Simulation summary

1. cubic Fe3Cu(110) slab (Fm-3m): r²SCAN surface energy per unit area 2.09 J/m2